DFT results

PBE0-D3(BJ)//ωB97X-D3(BJ) gives an intermediate in the gas-phase ligand-exchange reaction MoO₂I₂ + BH₃ → MoH(O)₂I + BH₂I (singlet spin state, old bonds retained alongside the new) (remark: not checked against measurements) an enthalpy relative to the separated reactants at 298 K of -67.0 kJ mol⁻¹. r2SCAN-D4//ωB97X-D3(BJ) gives the encounter complex in the gas-phase protolytic reaction of RhCl(CO)₂ with CH₃OH yielding Rh(CH₃O)(CO)₂ and HCl (singlet spin state) (remark: not checked against measurements) an enthalpy relative to the separated reactants at 298 K of -120.3 kJ mol⁻¹.